DFT results

r²SCAN on HSE06 geometries predicts that a Mg–B defect pair (Mg$_\text{Si}$–B$_\text{Si}$) in β-Si$_3$N$_4$ (charge 0, spin 1/2, about C1 symmetry, nucleus: B with 3 N at 1.48 to 1.50 Å, part of the defect, 2.75 Å from the atom with the most spin) (remark: in a test radical the isotropic part was over 25% off the all-electron value) has an isotropic ¹¹B hyperfine coupling a of -0.10 MHz and an axial ¹¹B hyperfine coupling b (A∥ = a + 2b) of 0.77 MHz. PBEsol on HSE06 geometries gives an O–C defect pair (O$_\text{N}$–C$_\text{N}$) in cubic BN (charge +1, spin 1/2, about C1 symmetry, nucleus: B with 1 C at 1.53 Å, 2 N at 1.53 to 1.54 Å and 1 O at 1.67 Å, 1.53 Å from the atom with the most spin) an isotropic ¹¹B hyperfine coupling a of -9.38 MHz, an axial ¹¹B hyperfine coupling b (A∥ = a + 2b) of 1.29 MHz, a quadrupole coupling eQVzz/h of ¹¹B of 2.91 MHz and a net spin on the atom (in its Voronoi cell) of 0.004 electrons. DD-PBE0 on HSE06 geometries gives a Sc–B defect pair (Sc$_\text{Mg}$–B$_\text{Mg}$) in cubic MgO (No. 225) (charge -1, spin 1/2, about Cs symmetry, nucleus: B with 1 O at 1.37 Å, 2 Mg at 2.33 Å and 1 Sc at 2.38 Å, part of the defect and with the most spin) an isotropic ¹¹B hyperfine coupling a of 253 MHz, an axial ¹¹B hyperfine coupling b (A∥ = a + 2b) of 38.1 MHz, a quadrupole coupling eQVzz/h of ¹¹B of 4.26 MHz and a net spin on the atom (in its Voronoi cell) of 0.594 electrons. PBEsol on HSE06 geometries gives a N–B defect pair (N$_\text{C}$–B$_\text{C}$) in cubic C (No. 227) (charge -1, spin 1/2, about Cs symmetry, nucleus: B with 1 N at 1.52 Å and 3 C at 1.57 to 1.59 Å, part of the defect, 2.73 Å from the atom with the most spin) an isotropic ¹¹B hyperfine coupling a of -0.86 MHz, an axial ¹¹B hyperfine coupling b (A∥ = a + 2b) of 1.31 MHz, a quadrupole coupling eQVzz/h of ¹¹B of 1.09 MHz and a net spin on the atom (in its Voronoi cell) of 0.002 electrons. r²SCAN on HSE06 geometries predicts that B on Si's site next to F on C's site in 4H-SiC (P63mc) (4H polytype, charge +1, spin 1/2, on the hexagonal site of Si and the quasi-cubic site of C, about C1 symmetry, nucleus: B with 3 C at 1.63 to 1.64 Å, part of the defect, 3.68 Å from the atom with the most spin) (remark: this charge is never the stable one; in a test radical the isotropic part was over 25% off the all-electron value) has an isotropic ¹¹B hyperfine coupling a of 9.91 MHz and an axial ¹¹B hyperfine coupling b (A∥ = a + 2b) of 3.23 MHz. DD-PBE0 on HSE06 geometries gives a Li–B defect pair (Li$_\text{Ga}$–B$_\text{Ga}$) in alpha-GaN (charge -1, spin 1/2, about C1 symmetry, nucleus: B with 4 N at 1.61 to 1.66 Å, part of the defect, 1.61 Å from the atom with the most spin) an isotropic ¹¹B hyperfine coupling a of -20.9 MHz, an axial ¹¹B hyperfine coupling b (A∥ = a + 2b) of 2.57 MHz, a quadrupole coupling eQVzz/h of ¹¹B of 0.23 MHz and a net spin on the atom (in its Voronoi cell) of -0.011 electrons. HSE06 predicts that a Zr–B defect pair (Zr$_\text{Al}$–B$_\text{Al}$) in wurtzite AlN (charge 0, spin 1/2, about C1 symmetry, nucleus: B with 4 N at 1.59 to 1.72 Å, part of the defect, 3.15 Å from the atom with the most spin) (remark: in a test radical the isotropic part was over 25% off the all-electron value) has an isotropic ¹¹B hyperfine coupling a of 32.4 MHz and an axial ¹¹B hyperfine coupling b (A∥ = a + 2b) of 1.91 MHz. DD-PBE0 on HSE06 geometries predicts that a F–B defect pair (F$_\text{i}$–B$_\text{Ge}$) in zinc-blende SiGe (No. 216) (an ordered alloy, charge -1, spin 1/2, about Cs symmetry, nucleus: B with 4 Si at 2.02 to 2.09 Å, part of the defect, 4.92 Å from the atom with the most spin) (remark: this charge is never the stable one; probably depends on the cell's size) has an isotropic ¹¹B hyperfine coupling a of -0.09 MHz, an axial ¹¹B hyperfine coupling b (A∥ = a + 2b) of 0.18 MHz, a quadrupole coupling eQVzz/h of ¹¹B of -0.39 MHz and a net spin on the atom (in its Voronoi cell) of 0.001 electrons.